Computed values

1. WMo2Se6 in P-6m2, +3% biaxial strain in the (0001) plane: HSE06+D3 electron band mass 0.56 m0